Simulation summary

| Crystal | Case | Method | Remark | Lower bound on log₁₀(r_Cu(111)/r_SiC) for hydroxylated SiC at 250 °C | Lower bound on log₁₀(r_Cu(111)/r_SiC) for hydroxylated SiC at 350 °C | Upper end of the estimated range of log10 of the Cu(111) versus hydroxylated SiC uptake-rate ratio at 250 °C | Upper end of the estimated range of log10 of the Cu(111) versus hydroxylated SiC uptake-rate ratio at 350 °C |
|---|---|---|---|---|---|---|---|
| bare Cu(111) versus 4H-SiC(0001), with one OH on each top Si atom | initial uptake of tetrakis(tert-butoxo)hafnium with no inhibitor, precursor partial pressure 10 Pa | transition-state theory on optB88-vdW//r2SCAN+rVV10 (no better than guessing on published processes) | r2SCAN+rVV10 missed its lab check on sticking probabilities; first steps on ideal surfaces, not a film's selectivity; the limits are for a further step that takes 1 s or no time; this approach missed its lab check on selectivity | 1.2 | -0.4 | 4.2 | 4.0 |